First-principles data

HSE06 ΔSCF on r²SCAN+rVV10 geometries predicts that an O atom (in C3H6O2; bonded to C, and to Si of the surface) of reacted EtCOOH (turned into C4H9O2 (with CH3 from the slab, on Si)) on amorphous SiO2 surface with Si-CH3 species at an areal density of 4.1 nm⁻² (coverage 0.69 per nm²) (remark: its lab check passed, but had no case like this; one small patch, and a learned potential made the glass; other products may be lower) has an O 1s binding energy (referenced to the vacuum level of the adsorbate-free surface, calibrated to one measured line) of 537.00 eV and an O 1s BE shift from the substrate signal of -0.27 eV. rev-vdW-DF2 gives substitutional C on the Se site in freestanding 1T-SnSe2 monolayer (remark: depends on the cell's size; the same atoms are lower as another defect; such values missed their lab check) an E(0/−1) - E_VBM of 1.59 eV, an E_CBM - E(0/−1) of -0.87 eV and a defect level ε(0/-1) with respect to the vacuum level of -4.59 eV. ωB97M-V//ωB97X-D3(BJ) gives the reactant complex of the gas-phase oxidative addition Rh(MeCp) + SiH2Cl2 → Rh(SiH2Cl)(MeCp)Cl (triplet) (remark: not checked against measurements) an enthalpy change from the free reactants at 298 K of -127.7 kJ/mol. PBEsol ΔSCF on r²SCAN+rVV10 geometries gives an F atom (in F5W; bonded to W; accepting 2 H bonds from N; one of 4 alike) of the adsorbed product of the step N-H* + WF6 → N-WF5* + HF on (10-10) surface of AlN with one NH2 group bound to each outermost aluminum atom and one hydrogen atom to each outermost nitrogen atom (coverage 1.08 per nm²) (remark: its lab check passed, but had no case like this; the product may have lower forms) a F 1s binding energy (referenced to the vacuum level of the adsorbate-free surface, calibrated to one measured line) of 688.68 eV. rev-vdW-DF2 predicts that the CH3CO + O → CH2CO + OH reaction with all species adsorbed on Mo(110) has a C–H distance in the transition state, breaking bond of 1.49 angstrom, a H–O distance in the transition state, forming bond of 1.21 angstrom, a magnitude of the imaginary frequency at the transition state in the rigid-slab approximation of 1345 cm⁻¹, a net atomic Bader charges summed over the adsorbate in the transition state of -1.94 e and a zero-point vibrational energy correction to the forward reaction barrier of -0.12 eV. r²SCAN-D4//PBE0-D3(BJ) gives the gas-phase reaction In(SiH3)3 → In(SiH3)2 + SiH3 (remark: not checked against measurements) a DH_298 (bond dissociation enthalpy) of 233.8 kJ/mol. DFT-r2SCAN gives the non-dissociated screw dislocation in SiC in F-43m (Burgers vector 1/2⟨110⟩, line along ⟨110⟩, core structure: glide set, reconstructed with a double period, dipole array with cores 15 Å apart) (remark: not checked against measurements) a minimum silicon-carbon bond length at the dislocation core of 1.82 angstrom, an upper limit of the silicon–carbon bond lengths at the core of 2.04 angstrom, a d(C-C) at the dislocation core of 1.68 angstrom and a d(Si-Si) at the dislocation core of 2.52 angstrom. ωB97X-D3(BJ) gives the gas-phase oxidative addition Ir(MeCp) + SiH2Cl2 → IrH(SiHCl2)(MeCp) a Si–H distance in the product (broken bond) of 2.45 angstrom, a Mayer's bond order for the ruptured silicon-hydrogen bond in the reaction product of 0.10, an Ir-Si distance in the product (new bond) of 2.23 angstrom, a Mayer bond index for the Ir-Si bond formed in the product of 1.09, an Ir-H distance in the product (new bond) of 1.60 angstrom and a Mayer bond index for the Ir-H bond formed in the product of 0.83. HSE06 on r²SCAN+rVV10 geometries predicts that zinc blende AlN with Sb on 25% of the cation sites (stress-free, one quasi-random Al36Sb12N48 cell) (remark: not checked against measurements) has a relative energy (wurtzite phase = 0) of 46.3 meV per formula unit. DFT (LDA) predicts that polar orthorhombic (Pca21) Hf0.5Zr0.5O2 with Sc on 12.5% of the cation sites and compensating vacancies on 3.12% of the O sites ((111) film at -2% biaxial strain, one quasi-random Hf14Zr14Sc4O62 cell, single domain, axis 1 the long one and 3 along the polarization as counted from fluorite) (remark: not checked against measurements; the polar phase is strongly distorted) has an e31 of 4.12 C/m², an e32 of -1.87 C/m², an e15 of 0.27 C/m² and an e24 of 1.94 C/m². PBEsol + Landauer transport gives the (131) twin in C54-type TiSi2 (with a the shortest axis and c the longest) (remark: the same calculation in r2SCAN missed its lab check on pure metals' clean boundaries) an AR of 1.91 fΩ m², a mean electron reflection probability of 54.4 % and a Landauer conductance divided by cross-sectional area of 0.2843 ×10¹⁵ S/m². r²SCAN+rVV10//rev-vdW-DF2 predicts that Al(CH3)2Cp adsorbed on Al-terminated γ-TiAl(110) (remark: the same calculation in rev-vdW-DF2 missed its lab check on binding energies; some starts fell apart, so it may be short-lived; the slab's lower magnetic state isn't used) has a ΔG_ads (harmonic approximation, 200 °C, 10 Pa) of 0.19 eV, a ΔG_ads (harmonic approximation, 300 °C, 10 Pa) of 0.50 eV and a ΔG_ads (harmonic approximation, 400 °C, 10 Pa) of 0.79 eV. DFT-HSE06 predicts that an oxygen vacancy in a stack of (001)-oriented monoclinic HfO2 between two TaN(001) electrodes (8.9 Å from the electrode's outer plane at interface 2, in the monoclinic HfO2, at a site bonded to 3 Hf, 7.5×10¹³ per cm²) (remark: one site in one model; not checked against measurements) has a formation energy with the electron reservoir at the electrode Fermi level and O2 molecules as the atomic reservoir of 6.49 eV, an oxygen scavenging energy of this site, with the O ending as an interstitial in the electrode interior (negative = favorable) of 4.43 eV, an O scavenging energy, site to pre-existing electrode N vacancy (negative if favorable) of 4.02 eV and an E(O moved to nearer interface) − E(O at this site) of 0.82 eV. ωB97M-V/SMD//B3LYP-D4 with no outer waters gives CeCl2(H2O)6²⁺ (aq) (square antiprismatic, singlet) an intrinsic atomic orbital (IAO) charge of the Ce atom of 1.23 e, an IAO atomic charge averaged over the Cl ligands of -0.34 e, an average IAO charge per water ligand of 0.24 e and an IAO partial charge of the most positively charged hydrogen atom of 0.442 e. r²SCAN+rVV10 with PBEsol's Born charges and ε∞ predicts that Sr5Ti4O13 in Ccce (remark: this method missed its lab check; a very soft mode makes the permittivity uncertain along one axis; functionals disagree over twofold along one direction; functionals disagree on whether it's polar; the soft mode is very sensitive to the pseudopotentials) has a static dielectric constant κ (at 0 K) of 396. DFT-r2SCAN predicts that an O atom (bonded to 2 In and 1 Ga; 2.76 Å from the defect) at an O vacancy holding one H (charge +1; as H on metal; the missing O was bonded to 3 In and 1 Zn; nearest metals In at 2.1 Å, In at 2.2 Å, Zn at 2.4 Å, In at 2.8 Å and In at 3.4 Å) in amorphous In-Ga-Zn oxide (In:Ga:Zn = 10:1:1) (remark: not checked against measurements; a learned potential made the glass; without the cell's charged background, about 0.2 eV higher per unit of positive charge; with the core hole its sign may differ) has an initial-state O 1s core-level binding energy shift relative to the O average in the defect-free film of 0.18 eV and an O 1s binding energy shift in the initial-state approximation, relative to the same atom without the defect of 0.31 eV. LAK on r²SCAN geometries gives a Zn atom (bonded to 4 O at 1.91 to 2.18 Å) in amorphous InGaZnO4 of low density (5.24 g/cm³) (defect-free, quenched sample 3) (remark: such values missed their lab check; a learned potential made the glass) a C_Q (e²qQ/h) of ⁶⁷Zn of 27.6 MHz. ωB97M-V/C-PCM//B3LYP-D4 gives the aqueous reaction Zn(OH)(H2O)2-OZn(OH)(H2O)2 + HCl (Zn-O scission, cluster model of In, Ga, Zn or Sn oxide, e.g. IGZO, ITO) (3 further explicit waters, etchant at 1 mol/L, its parts already together, an alternative to the lowest path found, a path on which the metal first binds the new group) (remark: this method missed its lab check; rough, as a constrained structure stands in for a saddle; the metal has fewer neighbors than in many solids, so may react far more easily than its film; the metal may hold too few waters; ωB97M-V's barriers on metals are below measured ones; forms with a further bridge, which can be much lower, were left out) an effective activation Gibbs energy at 25 °C (maximum rise above the lowest preceding minimum, reactants included) of 62.5 kJ/mol. rev-vdW-DF2 predicts that the surface reaction MoCl5(ads) + H(ads) → MoCl4(ads) + HCl(ads) on Si-terminated hexagonal MoSi2(10-11) (remark: this method puts whole depositions too far uphill; the surface itself rearranges) has a ΔE_rxn (species adsorbed separately) of 0.91 eV. r²SCAN on r²SCAN+rVV10 geometries gives a surface Ti atom (bonded to 5 O; 1.4 Å below the surface's top heavy atom; one of 6 alike) of clean rutile-TiO2(110) slab (remark: less sure, as electrons probably drifted into a level that the hole pulls down) a Bader charge of Ti with the core hole (hole charge included) of 2.08 e. optB88-vdW//rev-vdW-DF2 predicts that the reaction WCl* + H* → W* + HCl* on W(110) (remark: the same calculation in rev-vdW-DF2 missed its lab check; only an estimate, as no saddle converged) has an Ea relative to separately adsorbed reactants of 2.36 eV. ωB97X-D3(BJ) gives an intermediate of the gas-phase ligand exchange MoH2Cp2 + Al(CH3)3 → MoH2(CH3)Cp + Al(CH3)2Cp (singlet, with both the old and the new bonds) a length of the Mo–C bond that is cleaved in the reaction of 2.41 angstrom, a Mayer bond order of the reaction's scissile Mo–C bond of 0.85, a length of the Al–C bond that is cleaved in the reaction of 2.09 angstrom, a Mayer bond order of the reaction's scissile Al–C bond of 0.61, a r_Mo–C (bond formed during the reaction) of 2.30 angstrom and a molybdenum-carbon bond order from Mayer analysis for the bond that the reaction forms of 0.58. r²SCAN ΔSCF on r²SCAN+rVV10 geometries gives a Si atom (bonded to 3 C and Cl) of intact adsorbed SiMe3Cl on Ir(111) with one fcc-bound O atom per four top-layer Ir atoms (2×2 periodicity) (coverage 0.98 per nm²) (remark: not checked against measurements; at best metastable, as a reacted form is lower) a vacuum-referenced Si 2p3/2 binding-energy shift (work function of the adsorbate-free surface added) vs. Si bonded to 3 C and Cl in gas-phase trimethylsilyl chloride of -0.29 eV, an initial-state part of the Si 2p3/2 shift (relative to Si bonded to 3 C and Cl in gaseous SiMe3Cl, after adding the adsorbate-free surface's work function) of 1.43 eV and a final-state (screening) part of the Si 2p3/2 shift (relative to Si bonded to 3 C and Cl in gaseous SiMe3Cl, after adding the adsorbate-free surface's work function) of -1.72 eV. DFT-PBEsol gives V migration by the interstitial mechanism in zinc-blende SiGe in F-43m (an ordered alloy, path: the lowest for long-range travel, charge +2) (remark: a doubtful electronic state; not checked against measurements) a minimum eigenvalue of ΔPij = Pij(saddle) − ⟨Pij(ground state)⟩, averaged over orientations, P being the elastic dipole tensor (positive for expansion) of 4.2 eV, an intermediate principal component of the activation elastic dipole, saddle point minus orientation-averaged ground state (positive if it expands the crystal) of 4.2 eV and a maximum eigenvalue of the elastic dipole difference P_saddle − ⟨Pgs⟩, with ⟨ ⟩ the average over orientations (positive = expansive) of 7.5 eV. rev-vdW-DF2 on r²SCAN+rVV10 geometries gives the reaction Hf-O + H2O → Hf-OH + H-O of one molecule with one Hf-O bond in amorphous phase of HfO2 (at one 2.21 Å bond picked as typical, with the attacked Hf bonded to 6 O, and the leaving O to 4 Hf at angles of 92°, 97° and 121° to the bond) (remark: barely checked against measurements; a learned potential made the glass; other bonds change too; probably about 0.2 eV too low, to judge by coupled cluster on molecules; the search is unsure in glasses with a metal) an energy of the transition state with respect to the separated reactants (free molecule and glass) of 1.47 eV and a barrier height from the molecule's lowest-energy configuration adjacent to the bond of 0.49 eV. DFT-HSE06 predicts that a Sn_Si center in sinoite (Si2N2O) (net spin 1 μB at charge -1 and 0 μB at charge -2) (remark: one charge is never the lowest (negative U)) has an E(−1/−2) - E_VBM of 4.41 eV and an E_CBM - E(−1/−2) of 2.18 eV. r²SCAN + a Boltzmann size-effect model predicts that B2 MgAg ((001) top surface, current along [100], single crystal with fully diffuse surfaces) (remark: not checked against measurements; its bulk resistivity comes from a calculation that missed its lab check) has a resistivity of a 5 nm wide square wire at 295 K of 17.7 μΩ cm, a resistivity of a 10 nm wide square wire at 295 K of 10.9 μΩ cm and a resistivity of a 20 nm wide square wire at 295 K of 7.44 μΩ cm. LAK on r²SCAN geometries gives a Zn atom (neighbours O at 1.90, 1.96, 1.98 and 2.05 Å; nearest metal Zn at 2.84 Å; 4.66 Å from the defect) at interstitial H (charge 0; as H on metal; nearest metals Zn at 1.6 Å, In at 2.2 Å, Ga at 2.5 Å, Ga at 3.1 Å and Ga at 3.2 Å) in amorphous In-Ga-Zn oxide (In:Ga:Zn = 1:3:2) (remark: a learned potential made the glass; the structure isn't a minimum in HSE06; this form is never the stable one in HSE06) an integrated s spin density within the atom's PAW sphere of -0.004 electrons, a p component of the local spin magnetization in the PAW sphere of -0.003 electrons and a d-orbital spin population in the atom's PAW sphere of 0.043 electrons. r²SCAN+rVV10 predicts that a single Co adatom on bare Ge(100), with buckled dimers (p(2×2)) (including any reaction with the surface) (remark: this method missed its lab check; an atom lies within the surface; it reacts with the surface, and a lower structure may well be missing) has a binding energy relative to the free atom (positive = bound) of 3.41 eV. r²SCAN+rVV10 predicts that V_Hf in free-standing monolayer 1T-HfSe2 (remark: such values missed their lab check) has an E(0/−2) - E_VBM of 0.70 eV, an E_CBM - E(0/−2) of 0.26 eV and a defect level ε(0/-2) with respect to the vacuum level of -5.20 eV. LAK on r²SCAN geometries predicts that an O atom (bonded to 1 In and 2 Ga at 1.85 to 2.09 Å) in amorphous phase of In-Ga-Zn-O with 2:2:1 cation stoichiometry (defect-free, quenched sample 6) (remark: such values missed their lab check; a learned potential made the glass) has a ¹⁷O quadrupole coupling constant (C_Q) of 4.95 MHz. PBE0-D3(BJ)/SMD//B3LYP-D4 gives aqueous-phase Si–O bond scission in the SiO2 cluster model Si(OH)F2-OSiH3 by HF in the presence of HCl (3 further explicit waters, etchant at 1 mol/L, its parts already together, associative path) (remark: this method missed its lab check) a Gibbs free energy of the reactant complex relative to the separated reactants at 25 °C of 20.5 kJ/mol, a G_rel of the Si–F bond-forming, H-transfer transition state TS1 (25 °C, zero at separated reactants) of 51.3 kJ/mol, a G_rel of the intermediate (adduct, 25 °C, separated reactants as reference) of 30.6 kJ/mol, a free energy of the second transition state (Si–O bond breaking and hydrogen transfer) with respect to the isolated reactants at 25 °C of 46.6 kJ/mol and a ΔGPC relative to isolated reactants (T = 25 °C) of 19.1 kJ/mol.